{"compound": "magnesium cadmium selenide MgCd2Se3", "space_group": "P-3m1", "system": "(10-10) face, 13.7 Å film", "method": "DFT-LDA", "remark": "doubtful: it includes the strain energy of another functional's geometry", "surface energy [J/m²]": 0.74}
{"compound": "KCaSbI6", "space_group": "P312", "system": "(11-20) surface, 7.8 Å film", "method": "DFT (PBEsol)", "surface energy [J/m²]": 0.16}
{"compound": "CSV2(11-20) surface", "space_group": "R-3m", "system": "4.6 Å film", "method": "DFT (PBEsol)", "surface energy [J/m²]": 2.18}
{"compound": "Sc4Rh2Ga intermetallic", "space_group": "R-3m", "system": "(0001) face, 7.3 Å film", "method": "PET-MAD-S 1.6 (machine-learned potential)", "surface energy [J/m²]": 1.14}
{"compound": "scandium niobium cobalt antimonide ScNbCo2Sb2", "space_group": "Pmn2_1", "system": "(010) face, 8.4 Å film", "method": "hybrid DFT (HSE06)", "surface energy [J/m²]": 2.08}
{"compound": "Ti2Ta2NbRu5 intermetallic", "space_group": "P4/mmm", "system": "(101) face, 12.0 Å film", "method": "r2SCAN+SOC", "surface energy [J/m²]": 2.92}
{"compound": "SrCu2Se2", "space_group": "P-3m1", "system": "(11-20) surface, 6.2 Å film", "method": "DFT (PBEsol)", "surface energy [J/m²]": 0.45}
{"compound": "ZrCu2Zn intermetallic", "space_group": "Fm-3m", "system": "(110) face, 8.7 Å film", "method": "r2SCAN+D3(BJ)", "surface energy [J/m²]": 2.22}
{"compound": "cesium gold arsenide Cs5AuAs2", "space_group": "R-3m", "system": "(11-20) face, 6.1 Å film", "method": "PET-OMat-S (machine-learned potential)", "surface energy [J/m²]": 0.09}
{"compound": "Rh3CuZn2 intermetallic", "space_group": "Cmmm", "system": "(010) face, 18.9 Å film", "method": "PET-OMat-S (machine-learned potential)", "surface energy [J/m²]": 1.63}
{"compound": "indium telluride In2Te", "space_group": "Cmcm", "system": "(010) face, 12.9 Å film", "method": "r2SCAN+SOC", "surface energy [J/m²]": 0.33}
{"compound": "2H-Au(11-20) surface", "system": "4.3 Å film", "method": "PET-OMat-S (machine-learned potential)", "surface energy [J/m²]": 0.87, "expt.": "Au (fcc, Fm-3m): mean surface energy 1.4 J/m² (solid surface tension)"}